Q: What does PBE give for AlBN2 (#8) ((001)-plane biaxial strain: +1%)?
A: The theoretical smallest valence-to-conduction band gap at the same k-point is 2.780 eV.

Q: What does PBEsol give for TaNb2WRu2 (P4mm) (+1.5% biaxial strain in the (110) plane)?
A: The N(E) within ~0.2 eV of EF is 0.858 states/eV per atom, the strain energy Es is 7.460 meV atom⁻¹ and the mean in-plane normal stress in the tension-positive convention is 5.137 GPa.